{"formula": "monoclinic Sc3TlS5", "sg": "No. 11", "xc": "r²SCAN+rVV10", "K0 [GPa]": 42}
{"formula": "triclinic WLuO4Cl", "sg": "No. 2", "xc": "r²SCAN", "K0 [GPa]": 74}
{"formula": "hexagonal NiCaO3", "sg": "No. 182", "xc": "r²SCAN", "K0 [GPa]": 121}
{"formula": "orthorhombic Co4Fe5Si", "sg": "No. 65", "xc": "r²SCAN", "K0 [GPa]": 204}